Formula & Symmetry & System & observed & Theory & Result \\
\hline
tetragonal GdErV$_2$O$_8$ & I$\bar{4}$m2 & - & - & DFT-PBE & a-axis length 7.227 angstrom; c 6.330 angstrom; mass per unit volume 5.568 g/cm^3; mean NN distance 1.823 angstrom \\
berlinite AlPO4 & P3121 & - & AlPO4 (phase not stated): optical gap 8.1 eV & optB88-vdW & calculated E$_g$ 5.60 eV \\
BaPd5 & P6/mmm & on the lattice of CaPd5 & - & DFT-PBEsol & bulk elastic modulus 169 GPa \\
hexagonal Ti$_3$Mn$_3$Sn$_2$ & P$\bar{6}$m2 & ε_[0001] = -0.5%, uniaxial & - & SevenNet-l3i5 (machine-learned potential) & volume per atom 16.0 Å^3/atom \\